DFT results

Formula  Space group  System  Theory  Density of states N(E) averaged over approximately E_F ± 0.2 eV [states/eV per atom]
monoclinic La-Zn-Al compound LaZnAl(1 1 0) surface  C2/m  7.9 Å film  LDA  0.832